Computed values

According to r2SCAN+rVV10, the K2ZnSnTe4(110) surface (I-42m, #121) has a γ_surf of 0.31 J/m^2.

At the r2SCAN+rVV10 level, a neutral Zn vacancy in CdZn4Se4S (Imm2) shows a net moment change per monovacancy (ΔM_vac) of 0.80 μ_B.

At the r2SCAN+rVV10 level, Ba3Y4O9 (R-3) shows a ΔHf of -3.52 eV per atom.

At the DD-r2SCANH with spin-orbit coupling level, strontium zinc silicate (P-421m, #113) shows an excess of the smallest direct bandgap over the fundamental bandgap at the DD-r2SCANH level of 0.43 eV.

According to r2SCAN+rVV10, LaZnIn3 (I4mm) has a volume per atom of 24.5 Å3/atom.

According to r2SCAN+rVV10, Ag2CdSiTe2Se2 (C2) has a volume per atom of 27.9 Å3/atom.

At the DFT (r2SCAN) level, Ra3Se2O9 (P63/mmc, #194) shows a ΔHf of -1.83 eV per atom.

According to DFT (r2SCAN), the spinel ZnSc2S4(311) surface has a γ_surf of 0.76 J/m^2.

According to hybrid DFT (HSE06), Sr7Bi16CuO48 (C2/m) has a computed energy band gap of 2.71 eV.

At the DFT (r2SCAN) level, Sm3AgN (Imma, #74) shows a volume per atom of 23.2 Å3/atom.

According to r2SCAN+rVV10, Rb2ZrSe3 (C2/c) has a G of 8 GPa and a Young modulus of 22 GPa.

At the r2SCAN+U level, MgV4O8 (P-1, #2) shows a bulk modulus of 103 GPa.